Calculated properties

Crystal; Space group; Case; Method; IP [eV]
Zn2GeTe4(101) surface; I-42m; 21.3 Å thick; r²SCAN; 5.4